Q: What does HISS+SOC give for Au₂HfSc (I4/mmm, #139) (keeping the ScHfIr₂ lattice)?
A: The computed band gap is 0.00 eV.

Q: What does HSE06 give for AlB₂PAs₂ (Imm2, #44) (uniaxial strain ε = +1% along [010])?
A: The computed band gap is 1.41 eV.